{"formula": "GeSi2", "sg": "C2/m, #12", "xc": "r2SCAN meta-GGA", "remark": "without LO-TO splitting", "highest Γ-point phonon frequency [cm^-1]": 508}
{"formula": "LaCo2B2", "sg": "I4/mmm, #139", "case": "-1% biaxial strain in the (001) plane", "xc": "MACE-MPA-0 (machine-learned potential)", "elastic strain energy [meV per atom]": 2.202, "avg. in-plane stress (+ = tension) [GPa]": -2.712}